According to PBEsol with a finer k-mesh on r2SCAN+rVV10 geometries, a shorted FeCAP made of (001)-oriented Pca21 Hf0.5Zr0.5O2 and Mo(110) electrodes (8 cation planes thick, ordered alloy, bcc Mo strained to fit the film, abrupt single-domain model, polarization counted from cubic fluorite, polarized from bottom to top, with one added H atom in the top electrode, one per 79 Å², neutral cell) (remark: not checked against measurements) has a ΔEf(added H), H2 reference at 0 K, uncorrected of 0.10 eV.